{"formula": "Sr₃VN₃", "sg": "Cmcm", "case": "at 600 K", "xc": "DFT-r2SCAN", "frequency below which heat is carried in 100 nm grains (50%) [cm-1]": 65, "frequency below which heat is carried in 100 nm grains (90%) [cm-1]": 280}
{"formula": "AgCu₂TaSe₄", "sg": "P-42m", "case": "at 300 K", "xc": "r2SCAN+rVV10", "frequency below which heat is carried in 100 nm grains (50%) [cm-1]": 34, "frequency below which heat is carried in 100 nm grains (90%) [cm-1]": 63}